DFT results

- GaBi3Se3Te3 (space group Pm): r²SCAN+rVV10 cell volume per atom 30.4 A^3/atom
- RuTaZr (space group I4mm): DFT (PBEsol) cell volume per atom 17.3 A^3/atom
- anti-CdI2-type dititanium oxide, uniaxial [1-100] strain of +2%, laterally clamped: r2SCAN meta-GGA average DOS within approximately ±0.2 eV of the Fermi level 0.329 states/eV per atom, mean carrier speed at the Fermi energy 4.164 10⁵ m/s, E_strained − E_unstrained 5.240 meV atom⁻¹, uniaxial normal stress (compression negative) 6.803 GPa
- IrPt2Ni (space group Pmmm): PET-OMat-S (machine-learned potential) cell volume per atom 14.2 A^3/atom
- HfCaSb2 (space group Cm): r²SCAN+rVV10 average DOS within approximately ±0.4 eV of the Fermi level 0.247 states/eV per atom
- nickel arsenic sulfide (NiAsS) (space group Pmn21): r2SCAN meta-GGA bulk resistivity at room temperature 25.4 micro-ohm cm
- ZnAlNO (space group Pca21): r2SCAN meta-GGA static ε_r 8.7
- GaInZr6 (space group Pm-3): SevenNet-l3i5 (machine-learned potential) bulk modulus 87 GPa
- Mg2CdZnSe4 (space group R3m): DFT (PBEsol) (remark: doubtful) mean high-frequency relative permittivity 6.058, static refractive index n(0) averaged over directions 2.461
- fergusonite yttrium tantalate (space group C2/c), ε_[100] = +2%, uniaxial: r2SCAN meta-GGA minimum optical phonon frequency ω_min at the Γ point (imaginary modes negative) 103.9 cm⁻¹
- Al4Zr5La (space group P4/mmm): PET-OMat-S (machine-learned potential) bulk modulus 81 GPa
- Ba4ZnCd (space group Cmmm), -1.5% biaxial strain in the (001) plane: r2SCAN meta-GGA calculated energy band gap 0.00 eV